At the transition-state theory on rev-vdW-DF2//r2SCAN+rVV10 level, the reaction O-H* + SiCl4 → O-SiCl3* + HCl on methylated amorphous SiO2 (a model of SiOCH), with 2.8 Si-CH3 and 1.4 OH per nm² (1.45 nm² cell, gas at 10 Pa) (remark: this method missed its lab check on sticking probabilities; one patch of a glass that a learned potential made; the slab may have a lower form) shows a base-10 logarithm of the per-site net rate in s⁻¹ at 150 °C, assuming no competing reactions of -7.5, a base-10 logarithm of the per-site net rate in s⁻¹ at 250 °C, assuming no competing reactions of -6.2, a base-10 logarithm of the per-site net rate in s⁻¹ at 350 °C, assuming no competing reactions of -5.2 and a base-10 logarithm of the per-site net rate in s⁻¹ at 450 °C, assuming no competing reactions of -4.5.